First-principles data

PbCd4Se5 (space group I-4)
functional: DFT (PBEsol)
isotropic shear modulus μ (Hill approximation): 8.42 GPa
Hill-averaged Young's modulus: 23.84 GPa
elastic tensor component C11: 56.35 GPa
elastic tensor component C12: 41.48 GPa
elastic tensor component C13: 43.09 GPa